First-principles data

We ran r2SCAN on the (001) surface of Ge7Si25 (space group P1) (ending in Ge2Si2 over 4 Si and, on the other side, ending in GeSi3 over Ge2Si2, GeSi3 and GeSi3) and found that its average surface formation energy is 1.33 J/m², its energy separation of unfilled surface states below the conduction-band bottom is 0.78 eV and its mean tensile surface stress averaged over in-plane directions is 1.2 N/m.

When the tetragonal Y5Rh4Ir(001) surface (space group P4/mmm) (half a layer of Rh termination above Y, Rh, Y, Rh, Y and Rh and, on the other side, half a layer of Rh termination above Y and Ir) is calculated with r2SCAN, the average surface formation energy is 1.64 J/m² and the mean tensile surface stress averaged over in-plane directions is -0.7 N/m.

We ran r2SCAN on the tetragonal Cd2SnGeP4(110) surface (space group I-4) (CdGeP2 termination above P and, on the other side, P termination above CdSn) and found that its average surface formation energy is 0.70 J/m², its energy separation of unfilled surface states below the conduction-band bottom is 0.11 eV and its mean tensile surface stress averaged over in-plane directions is 0.6 N/m.

We ran r2SCAN on the tetragonal Sc5SiS4(100) surface (space group I4/m) (half a layer of ScS termination above ScS, ScS and ScSi and, on the other side, half a layer of ScS termination above ScS and ScSi) and found that its average surface formation energy is 0.99 J/m² and its mean tensile surface stress averaged over in-plane directions is 1.2 N/m.